First-principles data

formula & space group & system & method & lowest zone-center optical phonon frequency (negative if imaginary) [cm⁻¹] & average high-frequency dielectric constant & isotropically averaged refractive index n(λ → ∞) \\
\hline
KLiPdCl$_6$ (potassium lithium palladium chloride) & P312 & -2.4% biaxial strain in the (11-20) plane, other dimensions held & PBEsol & 35.87 & 3.779 & 1.944 \\